DFT results

compound, space group, case, theory, remark, result, measured
coesite (SiO2), C2/c, "Ge substituting for Si (site 1 of 2), 1 in 8", LC-ωPBE, -, calculated largest eigenvalue gap in the neighborhood of the Fermi level 13.01 eV; calculated electronic gap between occupied and empty levels 13.01 eV, undoped SiO2 (phase not stated): band gap 9.0 eV (indirect)
rhombohedral Rb2KAu3Bi2, R-3m, -, r²SCAN, -, calculated largest eigenvalue gap in the neighborhood of the Fermi level 1.236 eV; calculated electronic gap between occupied and empty levels 1.236 eV, -
monoclinic ZnVF5, C2/c, "Zn_i[0], 28-atom supercell", r²SCAN+rVV10, -, calculated largest eigenvalue gap in the neighborhood of the Fermi level 1.105 eV; calculated electronic gap between occupied and empty levels 0.023 eV, -
SrCaSn2O6, Pmn21, "V substituting for Sn, 1 in 8", DD-r²SCANH, -, calculated largest eigenvalue gap in the neighborhood of the Fermi level 4.299 eV; calculated electronic gap between occupied and empty levels 4.299 eV; net spin magnetization integrated over the cell 1 Bohr magnetons; max. atomic spin moment ms 0.872 Bohr magnetons, -
tetragonal AgCd2AlS4, I-42m, "Hg_Al, 1 of 4 replaced", HSE, -, calculated largest eigenvalue gap in the neighborhood of the Fermi level 1.771 eV; calculated electronic gap between occupied and empty levels 0.000 eV; max. atomic spin moment ms 0.122 Bohr magnetons, -
tetragonal Mg2Zn3Te5, I-4m2, -, DD-r²SCANH, -, calculated largest eigenvalue gap in the neighborhood of the Fermi level 2.873 eV; calculated electronic gap between occupied and empty levels 2.873 eV, -
trigonal Mg2Zn2S3Te, P3m1, "V_Mg[0] (next to 1 S and 3 Te), 32-atom supercell", HSE, doubtful, calculated largest eigenvalue gap in the neighborhood of the Fermi level 0.913 eV; net spin magnetization integrated over the cell 0.500 Bohr magnetons; max. atomic spin moment ms 0.138 Bohr magnetons, -
orthorhombic Pb6SSe3Te2, Pmm2, -, LDA, -, calculated largest eigenvalue gap in the neighborhood of the Fermi level 0.206 eV; calculated electronic gap between occupied and empty levels 0.206 eV, -